First-principles data

Within r2SCAN meta-GGA, a hydrogen interstitial in Y$_{5}$Ni$_{2}$Sb [I4/mcm, tetragonal] (remark: in a cell of 16 atoms) is found to have a H–host binding energy for a single guest atom of 1.10 eV and a lattice volume expansion due to a single hydrogen interstitial of 0.8 Å3. Within r2SCAN meta-GGA, pyrochlore lutetium pyrogermanate [Fd$\bar{3}$m, cubic] is found to have a static k value of 18.